Calculated properties

formula & space group & system & method & remark & magnetic moment [μ_B/atom] \\
\hline
tetragonal PuCu$_2$Si$_2$ & I4/mmm & (100) slab, film 7.9 angstroms in thickness & WC & not the ground state & 1.08 \\